Calculated properties

TiSi4C5 in R3m, (0001)-plane biaxial strain: +2%
functional: PET-MAD-S 1.6+D3(BJ) (machine-learned potential)
volume: 11.1 Å³/atom

NiRu in P4/mmm, on the lattice of NiCu
functional: revPBE
magnetic moment: 0.00 μB/atom

Lu2Ru3Fe3Si4 in P2/m
functional: PBEsol
density: 8.981 g/cm³
mean distance to the nearest neighbour: 2.442 Å
lattice constant a: 5.096 Å
lattice constant b: 7.266 Å
lattice constant c: 5.242 Å
β of the conventional cell: 117.3 °

Tl3VSe4 in I-43m
functional: HSE06
calculated band gap: 2.37 eV

ilmenite-type LiNbO3 in R-3, (0001)-plane biaxial strain: -2.4%
functional: HSE06@PBE
calculated band gap: 5.85 eV
observed: unstrained LiNbO3 (R3c): optical gap 3.8 eV (optical absorption)

Fe5Co3 in C2/m, (001)-plane biaxial strain: +2.4%
functional: PBEsol
density of states within about 0.2 eV of the Fermi level: 0.705 states/eV per atom
spin polarisation near the Fermi level: -46.43 %
largest spin moment on one atom: 2.567 μB
mean in-plane stress, positive in tension: 8.780 GPa

Ag2In in P6_3/mmc
functional: PBEsol
volume: 18.4 Å³/atom

ZnVCrO4 in Imma
functional: PBEsol
volume: 10.2 Å³/atom

spinel V3O4, (001)-plane biaxial strain: +2.4%
functional: PBEsol
density of states within about 0.4 eV of the Fermi level: 0.838 states/eV per atom
spin polarisation near the Fermi level: 62.10 %
largest spin moment on one atom: 2.035 μB
mean in-plane stress, positive in tension: -0.130 GPa

MgAg2SiS4 in P1
functional: r2SCAN+D4
remark: doubtful: it includes the strain energy of another functional's geometry
formation energy: -0.80 eV/atom

ordered Si2.5Ge0.5N4 in Pm, (100)-plane biaxial strain: -0.8%
functional: PBEsol
hole mass (harmonic mean over directions): 1.082 m_e
energy relative to the unstrained cell: 2.004 meV/atom
mean in-plane stress, positive in tension: -3.652 GPa

CoNiAl2 in P4/mmm, at 8 GPa
functional: LDA
lattice constant a: 2.764 Å
lattice constant c: 5.623 Å
density: 6.635 g/cm³
mean distance to the nearest neighbour: 2.402 Å
shortest distance from Ni to its first shell of neighbours: 2.418 Å
longest distance from Ni to its first shell of neighbours: 2.418 Å